DFT results

Ca2ZnSi3N6 in P1 by DFT-PBE → total magnetic moment per atom 0.00 Bohr magnetons per atom
orthorhombic BaNi(O2)2 in Immm by r2SCAN+U+rVV10 → total magnetic moment per atom 0.00 Bohr magnetons per atom
SrGa2Sb2O7 in R32 by DFT (r2SCAN) → total magnetic moment per atom 0.00 Bohr magnetons per atom
Rb3NaPb4O6 in R3 by DFT (r2SCAN) → total magnetic moment per atom 0.00 Bohr magnetons per atom